Calculated properties

When the aqueous cleavage of the Zr-O bond of Zr(OSiH3)2(OH)-OSiH3 (a cluster model of a silicate of Zr) by acid hydrolysis with H3O⁺ (3 further explicit waters, etchant at 1 mol/L, hydrolysis) is calculated with PBE0-D3(BJ)/SMD//B3LYP-D4 (remark: this method missed its lab check; the change with temperature is unreliable; the metal has fewer neighbors than in many solids, so may react far more easily than its film; the metal may hold too few waters; ωB97M-V's barriers on metals are below measured ones; forms with a further bridge, which can be much lower, were left out), the log10 of the Eyring rate constant per bond (s⁻¹) at 80 °C and 1 M etchant is 5.0 and the log10 of the Eyring rate constant per bond (s⁻¹) at 160 °C and 1 M etchant is 6.6. When the reaction Si2H6(g) + H* → SiH3* + SiH4(g) (exchange with a surface group; the molecule's Si atom bonds to the surface group's H atom, and the rest of the molecule stays on the surface) at a surface P atom on hydrogen-terminated (001) surface of GaP with 2×2 periodicity (one H on each dimer, 1.18 nm² cell) is calculated with transition-state theory on rev-vdW-DF2//r2SCAN+rVV10 (remark: not checked against measurements), the log10 of the pseudo-first-order rate constant (s⁻¹) for reaction of a free site with the gas at 1 Torr and 400 °C is -6.2, the log10 of the pseudo-first-order rate constant (s⁻¹) for reaction of a free site with the gas at 1 Torr and 550 °C is -4.5, the log10 of the pseudo-first-order rate constant (s⁻¹) for reaction of a free site with the gas at 1 Torr and 700 °C is -3.2, the log10 of the rate constant (s⁻¹) for reaction from the adsorbed state at 400 °C is 1.0, the log10 of the rate constant (s⁻¹) for reaction from the adsorbed state at 550 °C is 3.2 and the log10 of the rate constant (s⁻¹) for reaction from the adsorbed state at 700 °C is 4.7. When NH2_ads → NH_ads + H_ads on aluminum-terminated NiAl(100) is calculated with RPBE//rev-vdW-DF2 (remark: not checked against measurements), the energy change of the surface reaction, each species adsorbed on its own is 0.42 eV. We ran optB88-vdW//rev-vdW-DF2 on AlH3(N(CH3)3) adsorbed on Al/Sc-terminated Al3Sc(111) precovered with 2.5 Me-amd per nm² (2.03 nm² cell, Me-amd: N,N'-dimethylacetamidinate) (remark: the same calculation in rev-vdW-DF2 missed its lab check on clean surfaces; the layer rearranges into a higher form than its reference, and a lower one may exist; it may split as it lands) and found that its E_ads (negative if bound) is -1.24 eV. We ran DFT-PBEsol on an isolated Rh adatom on a 1T-HfS2 monolayer (remark: the same calculation in r2SCAN+rVV10 missed its lab check on barriers) and found that its lowest hopping diffusion barrier is 0.945 eV. When the 12 Zn atoms in amorphous In-Ga-Zn-O (In:Ga:Zn = 3:2:1) (defect-free, quenched sample 3) is calculated with DFT (r2SCAN) (remark: not checked against measurements; a learned potential made the glass), the SD over atoms of the Zn 1s chemical shift (initial state) is 0.19 eV, the minimum initial-state Zn 1s binding energy shift relative to the mean is -0.34 eV and the max. initial-state Zn 1s BE shift (vs. the mean of these Zn atoms) is 0.37 eV. When anion-substituted WZ ZnO ([S] = 2.08% of anions) (stress-free, Zn48O47S cell, uniform polarization reversal through the layered hexagonal structure) is calculated with DFT-PBEsol (remark: the same calculation in r2SCAN+rVV10 missed its lab check; real films switch at far lower fields), the forward intrinsic coercive field (maximum-slope estimate from the switching path) is 19.7 MV/cm and the E_c (intrinsic, max. path slope, backward) is 19.7 MV/cm. We ran optB88-vdW//rev-vdW-DF2 on the reaction Co(acac)2* → Co(acac)* + acac* on Co/Si-terminated CoSi(100) precovered with 1.9 acac per nm² (1.56 nm² cell, acac: acetylacetonate) (remark: the same calculation in rev-vdW-DF2 missed its lab check on clean surfaces' barriers; a lower path may have been missed; only an estimate, as no saddle converged) and found that its transition-state energy relative to the adsorbed reactant is 2.45 eV and its E_TS relative to the gas-phase reactant is 1.14 eV. We ran HSE06 on r2SCAN+rVV10 geometries on Gd:Hf0.25Zr0.75O2 in the antipolar Pbca phase, 12.5 cation% Gd, with compensating V_O on 3.12% of O sites (stress-free, one quasi-random Zr21Hf7Gd4O62 cell) (remark: not checked against measurements; the polar phase is strongly distorted; a more distorted form of the stress-free polar phase is lower) and found that its E − E_Pca2_1 is -21.0 meV per formula unit. We ran PBEsol ΔSCF on r2SCAN+rVV10 geometries on a V atom (in ClOV; bonded to O and Cl, and to 2 O of the surface) of the adsorbed product of the step O-H* + O-VOCl2* → (O)2VOCl* + HCl (earlier: VOCl3 binds at O-H and loses Cl as HCl) on amorphous SiO2 surface with OH at an areal density of 4.1 nm⁻² (coverage 0.69 per nm²) (remark: not checked against measurements; one small patch, and a learned potential made the glass; the surface is metastable, as it has a lower form; the product may have lower forms; less sure, as electrons probably drifted into a level that the hole pulls down; less sure for a transition metal in a compound) and found that its V 2p3/2 core-level shift relative to V bonded to O and 3 Cl in gas-phase VOCl3 is -0.57 eV. We ran hybrid DFT (HSE06) on a vacancy–Ge defect pair (V_O–Ge_Zr) in monoclinic zirconia (P21/c) (charge +1, spin 1/2, on the O site with 3 Zr at a mean 2.09 Å, about C1 symmetry, nucleus: O with 1 Ge at 2.09 Å and 3 Zr at 2.15 to 2.29 Å, 2.09 Å from the atom with the most spin) (remark: this charge is never the stable one) and found that its p-orbital spin population in the atom's PAW sphere is 0.079 electrons. We ran LDA + Landauer transport on the C54 TiSi2 (101) twin boundary with Co substituting for Si (2.49 solute atoms per nm², with a the shortest axis and c the longest) (remark: the same calculation in r2SCAN missed its lab check on pure metals' clean boundaries; the functionals differ widely on the added resistance; what a magnetic solute adds depends strongly on the functional; the functionals differ on the solute's moment; may not be converged; its magnetic state is unsure) and found that its Δγ_GB (specific resistance change from the clean GB) is 0.075 fΩ m², its AR is 1.05 fΩ m², its 1 − T̄ (T̄ = mean electron transmission probability) is 40.3 % and its specific Landauer conductance (per unit area) is 0.3829 ×10¹⁵ S/m². We ran ωB97M-V/SMD//B3LYP-D4 on the third transition state in the aqueous cleavage of the Si-O bond of SiF3-OSiH3 (a cluster model of SiO2) by HF2⁻ (no further explicit waters, etchant at 1 mol/L, associative path; at this point: Si-O breaks) and found that its Wiberg index of the scissile Si–O bond to the leaving group is 0.03, its q_IAO(central Si) is 2.09 e and its q_IAO(leaving O) is -0.90 e. We ran RPBE//r2SCAN+rVV10 on the ligand transfer Cl* + Si(CH3)3(NMe2) → NMe2* + SiCl(CH3)3, which hands NMe2 to a top Hf atom (originally bonded to 4 O and 3 Cl) on chlorinated monoclinic HfO2(-111) surface at a Cl coverage of 9.2 nm⁻² (1.31 nm² cell) (remark: not checked against measurements; a far lower form of the product probably exists; includes the strain of a crowded layer; the product has a lower form) and found that its reaction energy from the separated reactants to the separated products is 0.73 eV and its product desorption energy is -0.83 eV. We ran DD-RSH-CAM on a P-for-O substitution (P_O) in magnesium aluminate spinel (Fd-3m) (remark: a further charge may be stable; this method missed its lab check) and found that its highest stable charge state is 3 e and its lowest value of q among the stable charge states is -1 e. When PH3* → PH2* + H* on Al/Cu-terminated θ-CuAl2(101) is calculated with RPBE//rev-vdW-DF2, the transition-state energy relative to the adsorbed reactant is 0.81 eV and the E_TS relative to the gas-phase reactant is 0.61 eV. When an O atom (bonded to 2 In and 2 Zn; 3.92 Å from the defect) at interstitial H (charge -1; as H on metal; nearest metals Zn at 1.6 Å, In at 2.0 Å, Zn at 2.7 Å, Zn at 2.8 Å and Zn at 3.1 Å) in amorphous In-Ga-Zn-O (In:Ga:Zn = 4:2:3) is calculated with HSE06 on r2SCAN geometries (remark: such values missed their lab check; a learned potential made the glass; usually not the lowest form at this charge; includes a lasting rearrangement of the glass), the ¹⁷O quadrupole coupling C_Q (eQV_zz/h) is -2.51 MHz. We ran HISS on the H-decorated V_O near the interface of SiO2 on the polar faces of 4H-polytype SiC (3.1 Å into the amorphous SiO2 from interface 1, the Si face, (0001), of 4H-SiC against SiO2) (remark: one site in one model; the passivant doesn't stay bonded at the defect; not checked against measurements) and found that its H binding energy at fixed charge state q = +2 (free-atom reference, positive = bound) is 1.99 eV and its binding energy of H relative to the gas-phase atom (Fermi energy at the valence-band maximum of 4H-SiC, positive if favourable) is 2.94 eV. When a P–Ge defect pair (P_Si–Ge_Si) in beta-silicon nitride (P63/m) (net spin 1 μB at charge 0 and 0 μB at charge -1, in a metastable form at charge 0) is calculated with HISS (remark: one charge is never the lowest (negative U); it has rearranged away from the named sites; one vibration describes it poorly; such barriers missed their lab check, and real ones can be far lower), the classical electron-capture energy barrier from the crossing of the configuration-coordinate curves, initial charge 0 is 0.01 eV, the Marcus-theory energy barrier to electron capture, initial charge 0 is 0.02 eV and the ΔE_b for h⁺ capture (Marcus), initial charge state -1 is 0.05 eV. When gaseous InMe2(dmae) (name: (2-dimethylaminoethoxo)dimethylindium) is calculated with binary-encounter-Bethe (BEB) theory on G0W0 levels//ωB97X-D3(BJ) (remark: not checked against measurements), the total electron impact ionisation cross-section at 10 eV is 0.385 Å², the total electron impact ionisation cross-section at 12 eV is 1.42 Å², the total electron impact ionisation cross-section at 15 eV is 3.87 Å², the total electron impact ionisation cross-section at 20 eV is 9.49 Å², the total electron impact ionisation cross-section at 30 eV is 17.9 Å² and the total electron impact ionisation cross-section at 50 eV is 25.1 Å². We ran r2SCAN+rVV10 on the reaction O(surface) + F2(g) → 2 F(surface) + 1/2 O2(g) on initially bare TiO2-terminated tetragonal SrTiO3(001) surface with 2 F in place of each of 9.9 O per nm² (1.21 nm² cell) (remark: not checked against measurements; a rebuilt layer, which a real surface needn't reach; the slab may be too thin) and found that its mean differential reaction energy over the range from zero to this coverage is -5.27 eV. We ran r2SCAN with HSE06 band edges on a Zr-for-Sn substitution (Zr_Sn) in ordered inverse spinel zinc orthostannate (P4122) (in the growth that favours it most, with chemical potentials relative to the elements of -9.04 eV for Zr and -3.41 eV for Sn) (remark: not checked against measurements) and found that its defect formation energy of the 0 charge state for E_F at the valence band edge is 0.71 eV and its defect formation energy with E_F halfway between the VBM and CBM is 0.71 eV. We ran DFT (LDA) on 6L MoS2 with AbA-BcB-CaC-AbA-CaC-AbA stacking (sites lettered from the bottom, anions in capitals) (remark: not checked against measurements) and found that its Δz between the facing atomic planes of layers 1 and 2 (bottom layer = 1) is 2.888 Å, its Δz between the facing atomic planes of layers 2 and 3 (bottom layer = 1) is 2.897 Å, its Δz between the facing atomic planes of layers 3 and 4 (bottom layer = 1) is 2.899 Å, its Δz between the facing atomic planes of layers 4 and 5 (bottom layer = 1) is 2.899 Å and its Δz between the facing atomic planes of layers 5 and 6 (bottom layer = 1) is 2.890 Å. We ran HSE06 on r2SCAN geometries on an interstitial metal atom, Mn, in organosilicate low-k dielectric (SiCOH) with [CH3]/[Si] = 2/3 (Fermi level at mid-gap) (remark: not checked against measurements; the glass is a bond-switching model; a higher charge may be more stable; no lower charge was tried) and found that its equilibrium charge state is 2 e. We ran DFT (LDA) on perovskite CaTiO3 with 1 La for Ca and 1 Na for Ca in 8 formula units (lowest arrangement found, stress-free, space group Pm, pseudocubic axes a ≤ b ≤ c, single domain at 0 K and fixed strain) (remark: the same calculation in r2SCAN+rVV10 missed its lab check; the perovskite cell's tilts and polarity may come from its cation order; the cell is polar, so this may be a frozen ferroelectric's response; r2SCAN+rVV10 overestimates undoped CaTiO3's permittivity) and found that its Tr(ε_static)/3 is 141, its a-axis static dielectric constant is 174, its static dielectric constant along b is 128 and its static dielectric constant along c is 120. When an isolated Mn adatom at the B-type step (triangular microfacet) on Ru(0001) is calculated with transition-state theory on PBEsol (remark: the same calculation in r2SCAN+rVV10 missed its lab check on barriers; the search for paths was incomplete; a saddle lies slightly off the traced path), the single-path rate of terrace migration by hopping at 25 °C is 8.7e+08 s⁻¹, the single-path rate of terrace migration by hopping at 100 °C is 4.3e+09 s⁻¹, the single-path rate of terrace migration by hopping at 250 °C is 2.7e+10 s⁻¹ and the single-path rate of terrace migration by hopping at 400 °C is 7.4e+10 s⁻¹. We ran PBEsol ΔSCF on r2SCAN+rVV10 geometries on a C atom (bonded to 2 C and F, and to Mg of the surface) of intact adsorbed hexafluorobutadiene on clean (100) surface of MgO (coverage 0.71 per nm²) (remark: its lab check passed, but had no case like this; at best metastable, as a reacted form is lower) and found that its C 1s binding energy (referenced to the vacuum level of the adsorbate-free surface, calibrated to one measured line) is 290.25 eV. When an O vacancy with added Cl near the interface of orthorhombic HfO2(100) on amorphous SiO2 (0.3 Å into the orthorhombic HfO2 from interface 1) is calculated with HISS (remark: one site in one model; shallow levels aren't counted; the passivant doesn't stay bonded at the defect; includes a wider rearrangement of the stack; its depth differs with its charge), the lowest-formation-energy charge state at the VBM of orthorhombic HfO2 is 3 e and the stable charge state with the Fermi level at the CBM of orthorhombic HfO2 is -1 e. We ran r2SCAN with semicore states on an O atom (bonded to 3 In and 1 Zn at 2.11 to 2.31 Å) in amorphous indium-zinc oxide (5:1 In:Zn) (defect-free, quenched sample 5) (remark: such values missed their lab check; a learned potential made the glass) and found that its ¹⁷O quadrupole coupling C_Q (eQV_zz/h) is 3.30 MHz. We ran r2SCAN ΔSCF on r2SCAN+rVV10 geometries on a Cl atom (bonded to In; one of 3 alike) of intact adsorbed InCl3 on Si(100)-(2×1) with every dimer capped by one OH and one H, the OH groups aligned on one side of the row (coverage 0.85 per nm²) (remark: not checked against measurements; the surface is metastable, as it has a lower form; less sure, as electrons probably drifted into a level that the hole pulls down) and found that its chemical shift ΔE_b of the chlorine 2p3/2 binding energy relative to chlorine bonded to indium in InCl3 vapour is -2.21 eV and its final-state relaxation contribution to the Cl 2p3/2 chemical shift from chlorine bonded to indium in the free InCl3 molecule is -1.13 eV. When S on C's site next to a vacancy of Si in 4H-SiC (P63mc) (4H polytype, charge -1, spin 1/2, on the hexagonal site of C and the quasi-cubic site of Si, about C1 symmetry, nucleus: C with 4 Si at 1.88 to 1.90 Å, 2.9 Å from the atom with the most spin) is calculated with hybrid DFT (HSE06), the A_iso(¹³C) is 19.0 MHz, the b(¹³C) (where A∥ = a + 2b) is 4.23 MHz, the site spin magnetisation (Voronoi-cell integration) is 0.039 electrons, the l = 0 projected spin population in the atom's PAW sphere is 0.003 electrons and the p-orbital spin population in the atom's PAW sphere is 0.021 electrons. We ran DFT (r2SCAN) on an O atom (bonded to 3 Ga; 3.95 Å from the defect) at interstitial H (charge -1; as a hydroxyl; nearest metals Zn at 2.4 Å, Ga at 2.5 Å, In at 2.6 Å, Zn at 2.7 Å and Zn at 2.7 Å) in amorphous In-Ga-Zn oxide (In:Ga:Zn = 1:4:1) (remark: such values missed their lab check; a learned potential made the glass; it may ionize in a larger cell; metals trap two of the electrons, and in HSE06 such forms are almost never as stable as charge +1) and found that its ¹⁷O quadrupole coupling C_Q (eQV_zz/h) is 4.24 MHz and its quadrupolar asymmetry parameter η_Q is 0.43.